Calculated properties

BiSbWO6 (space group #8) by DFT-r2SCAN (remark: doubtful: it includes the strain energy of another functional's geometry) => formation energy -1.79 eV/atom
Nb3Sb2Te5 (space group #217), Pb_Sb, 1 out of 8 by PET-OMat-S+D3(BJ) (machine-learned potential) => substitution energy 0.63 eV
Eu2O2S (space group P-3m1), (11-20) surface, 3.8 Å film by HISS (remark: doubtful: differences from other cells or methods may come from unequal k-meshes, smearings or other settings) => maximum site-projected spin moment 5.915 μ_B
Ge5Si7 (space group Pm), neutral Si vacancy (site 6 of 7), 24-atom cell, Si-rich by DFT (LDA) (remark: doubtful: it includes the strain energy of another functional's geometry) => formation enthalpy 2.78 eV
Ga2Al4AsSb5 (space group #25), Ge_Ga, 1 out of 8 by TASK (remark: doubtful) => net spin magnetic moment per cell 0.266 μ_B, maximum site-projected spin moment 0.038 μ_B
Ca3Sb2S4Te2 (space group R-3m), As substituting for S (next to 3 Ca and 3 Sb), 1 in 16 by rVV10 => substitution energy 2.16 eV
ZrGe2N4 (space group #160), Sb_Ge (3-fold site), 1 out of 8 by DFT-r2SCAN => substitution energy 1.55 eV
MgLa2 (space group Cmcm), (001) surface, 8.6 Å film by vdW-DF (remark: doubtful: it includes the strain energy of another functional's geometry) => surface energy per unit area 0.86 J/m2